| formula | system | theory | minimum Pb–Nb distance [Å] | energy penalty for distorting the sheet [eV] |
|---|---|---|---|---|
| one Pb atom on free-standing monolayer 1H-MoS2 with Nb in place of one Mo | at the transition state for passing through | r²SCAN+rVV10 | 2.98 | 7.91 |